β-Si₃N₄ in P6₃/m, #176, P_Si-Hᵢ complex, charge 0, atom: N with 1 H at 1.01 Å and 2 Si at 1.69 Å, 1.0 Å from the defect / r2SCAN / Bader charge of N (ground state): -2.01 e / change in the Bader charge of N (from the perfect crystal): 0.30 e
gaseous N,N-dimethylpropylamine (NMe2Pr), N atom (bonded to 3 C), isolated molecule / r2SCAN on r2SCAN+rVV10 geometries / Bader charge of N (ground state): -1.12 e / Bader charge of N (with the core hole, counting its charge): -1.13 e